Calculated properties

Co3NiFe8 [Pm-3m], Ge substituting for Fe, 1 in 16 | GGA-PBEsol | substitutional energy -1.5 eV
monoclinic Ga₃Al₂As₄Sb [Cm], substitutional Si impurity at the As site (site 2 of 4), 1-in-12 replacement | GGA-PBEsol | substitutional energy 1.2 eV